Calculated properties

With PBEsol, we obtain for wurtzite SiGe [#186] (under uniaxial strain of -2.25% in the [1-100] direction, other dimensions fixed) an elastic strain energy of 5.966 meV per atom and an applied uniaxial stress (σ > 0 for tension) of -3.959 GPa.

Calculations on T2-V5B2Si (+1% isotropic strain within the (001) plane) with r²SCAN yield a D(E) averaged from about 0.4 eV below to about 0.4 eV above E_F of 0.442 states/eV per atom, an elastic strain energy of 3.674 meV per atom and a ⟨σ_∥⟩ (tension positive) of 5.236 GPa.

With r²SCAN, we obtain for Th2CoN3 [Immm] a ΔH_f of -1.44 eV/atom.

Calculations on gallium [#64] (under uniaxial strain of +2% in the [010] direction, other dimensions fixed) with PBE yield a D(E) averaged from about 0.2 eV below to about 0.2 eV above E_F of 0.212 states/eV per atom and an average v_F of 7.930 10⁵ m/s.

Calculations on MgIn2HfO6 [#164] (uniaxial strain ε = +2.25% along [11-20]) with r²SCAN yield an average electron effective mass of 0.33 m_e.

With LAK, we obtain for La3ScGe3 [#187] (remark: doubtful: it includes the strain energy of another functional's geometry) a ΔH_f of -0.70 eV/atom.

With PBE, we obtain for Hf2AgCd [#99] (+1.5% isotropic strain within the (001) plane) (remark: doubtful: differences from other cells or methods may come from unequal k-meshes, smearings or other settings; without LO-TO splitting) a highest Γ-point phonon frequency of 156 cm^-1.

With revPBE+D3(BJ), we obtain for CaHBr [P4/nmm] (+1% biaxial strain in the (001) plane) (remark: doubtful: it relaxed to a cell whose proportions differ from the given one's by over 8%) an elastic strain energy of 0.635 meV per atom and a ⟨σ_∥⟩ (tension positive) of 0.561 GPa.

Calculations on rocksalt silver bromide (+0.5% isotropic strain within the (111) plane) with r²SCAN yield an average electron effective mass of 0.22 m_e. Measurements on unstrained AgBr (Fm-3m) find an electron mass of 0.289 m_e (polaron mass, low temperature, cyclotron resonance).

Calculations on SnHfO4 [Cmmm] (on the lattice of SnGeO4) with PBEsol (remark: without LO-TO splitting) yield a highest Γ-point phonon frequency of 947 cm^-1.

With SCAN, we obtain for PdIrGe [#129] (with the lattice vectors of PdNiGe) a D(E) averaged from about 0.2 eV below to about 0.2 eV above E_F of 0.569 states/eV per atom.

Calculations on SbFeNi2O6 [#146] (-1% isotropic strain within the (0001) plane) with PET-OMat-S (machine-learned potential) yield a cell volume per atom of 10.8 Å3/atom.

With SevenNet-l3i5 (machine-learned potential), we obtain for Ca2ZrSnO6 [I4/m] (remark: without LO-TO splitting) a highest Γ-point phonon frequency of 781 cm^-1.

With PBE, we obtain for BaSrRu2O6 [#38] (remark: doubtful) a magnetic moment per atom of 0.10 μ_B/atom.

With r²SCAN, we obtain for Rb3NaV2O7 [#20] a computed k-mesh bandgap (can be wider than the actual bandgap, values under 0.1 eV given as 0) of 3.79 eV.

Calculations on NbW2 [I4/mmm] with PBE yield a cell volume per atom of 16.7 Å3/atom.